According to transition-state theory on optB88-vdW//r2SCAN+rVV10 (no better than guessing on published processes), the initial uptake of HfCl4 after the inhibitor 1,3-diisopropylimidazol-2-ylidene (100 Pa; a full layer wherever it stays) on clean W(110) vs. a-Si₃N₄ bearing 4.3 NH₂/nm² and 4.3 NH/nm² (precursor supplied at 10 Pa) (remark: r2SCAN+rVV10 missed its lab check on sticking probabilities; first steps on ideal surfaces, not a film's selectivity; one patch of a glass that a learned potential made; the slab has a lower form; this approach missed its lab check on selectivity; uptake on Si3N4 may be too high; uptake on W(110) may be too high) has a log10 of the relative uptake rate on W(110) versus Si₃N₄ at 150 °C of 0.0, a log10 of the relative uptake rate on W(110) versus Si₃N₄ at 250 °C of 0.0 and a log10 of the relative uptake rate on W(110) versus Si₃N₄ at 350 °C of -0.4. According to LAK on r2SCAN geometries, an O atom (bonded to 4 In; 3.91 Å from the defect) at interstitial H (charge +1; as a hydroxyl; nearest metals Zn at 2.5 Å, Zn at 2.7 Å, Zn at 2.8 Å, In at 2.9 Å and Ga at 3.6 Å) in amorphous In-Ga-Zn-O (In:Ga:Zn = 4:2:3) (remark: such values missed their lab check; a learned potential made the glass) has a ¹⁷O quadrupolar coupling constant C_Q of 1.47 MHz.